Calculated properties

1. Y3BiTe2 in C2/m, no. 12: r2SCAN bulk modulus 63 GPa
2. ZrSnF6 in P2/c, no. 13: r2SCAN bulk modulus 39 GPa
3. NdGaSi2O7 in P21/c: r²SCAN+rVV10 bulk modulus 165 GPa
4. Ca2YSbO6 in P21/c, no. 14: r2SCAN bulk modulus 149 GPa
5. Ba6Zn2Ga in Fmmm, no. 69: r²SCAN+rVV10 bulk modulus 16 GPa
6. LiCu2Zn2 in Cmcm, no. 63: r2SCAN bulk modulus 98 GPa
7. Fe6Ge2B in P-62m: r2SCAN bulk modulus 180 GPa
8. GeSiON2 in Cm, no. 8: r2SCAN bulk modulus 118 GPa
9. NdBrF2 in R-3m, no. 166: r²SCAN+rVV10 bulk modulus 45 GPa
10. sylvite (muriate of potash): r²SCAN+rVV10 bulk modulus 21 GPa; vs experimental value: bulk modulus = 18.1 GPa
11. BaYZn3GaO7 in P63mc, no. 186: r2SCAN bulk modulus 129 GPa
12. Sr2SeS in R-3m, no. 166: r²SCAN+rVV10 bulk modulus 50 GPa
13. Mn5V4O12 in C2/c, no. 15: r²SCAN+U bulk modulus 161 GPa
14. RhSnTe in Pbca, no. 61: r2SCAN bulk modulus 104 GPa
15. Fe13Ge2 in C2/m, no. 12: r2SCAN bulk modulus 161 GPa
16. Ru3Si in P4/mmm, no. 123: PBEsol bulk modulus 308 GPa